DFT results

r2SCAN with HSE06 band edges predicts that S on Te's site in CuAlTeS [Cc] (in the growth that favours it most) has a formation energy for EF in the middle of the band gap of 0.21 eV. r2SCAN with HSE06 band edges predicts that the V_{Cu} defect in SrCu2GeS4 [P3_221, #154] (Δμ at the growth limit of lowest defect ΔHf) has a formation energy (charge 0, Fermi level at VBM) of 0.94 eV and a formation energy (charge -1, Fermi level at VBM) of 1.02 eV. DD-RSH-CAM gives the Ti_{Nb} defect in KNaLaNbO5 [P4/nmm, #129] (remark: further charges may be stable) an E(+/0) - E_VBM of 2.43 eV, a donor ionization energy (+/0) of 4.33 eV, an acceptor ionization energy (0/-) of 2.60 eV and an E_CBM - E(0/-) of 4.16 eV. r2SCAN meta-GGA predicts that the (210) surface of Mg3SbN [Pm-3m] (ending in half a plane of MgSb over Mg2N) has a direction-averaged surface stress (tensile positive) of 0.5 N/m. r2SCAN+rVV10 gives Ge3AsP2 [C2/m] an exfoliation energy (E_exf) of 18.5 meV/Å^2, an exfoliation energy per atom of 61 meV atom⁻¹, an IE (monolayer) of 5.83 eV and a monolayer electron affinity of 3.86 eV. r2SCAN+rVV10 with HSE06 band edges predicts that the V_{K} defect in KSb [P2_1/c, #14] (Wyckoff position 4e (0.24, 0.67, 0.53), at the chemical potential limit most favorable to the defect) (remark: further charges may be stable) has a formation energy for EF in the middle of the band gap of 0.50 eV. r2SCAN meta-GGA predicts that a (001) slab of Ti4SiN2 [Cmcm, #63] (Ti-terminated, with N beneath) has a vacuum work function of 3.53 eV. r2SCAN meta-GGA gives rankinite (Ca3Si2O7) an energy above hull (E_hull) of 5 meV atom⁻¹, a cohesive energy per atom of 6.26 eV atom⁻¹ and a volumetric mass density of 2.98 g/cm^3. As measured, it has a density of 2.97 g/cm³ (rankinite, directly measured). r2SCAN meta-GGA predicts that a configurationally random alloy of MnPd1−xNix (x = 0.75) [P4/mmm, #123] has an atomic volume of 12.6 Å³/atom. HSE06 hybrid DFT gives a (010) slab of TlMoO2(PO4) [Fddd, #70] (terminated by 2 O, with 4 O beneath, from the bulk band edges) an electron affinity of 3.52 eV. r2SCAN meta-GGA predicts that the V_{N}^× defect in La3Ge6N11 [P4bm, #100] (Wyckoff position 2b (0.5, 0, 0.11), in the N-rich limit) has a formation enthalpy of 1.63 eV. r2SCAN with HSE06 band edges gives the Al_{Si} defect in Cu2MgSiTeSe3 [Cm, #8] (Δμ at the growth limit of lowest defect ΔHf) a formation energy for EF in the middle of the band gap of 0.10 eV.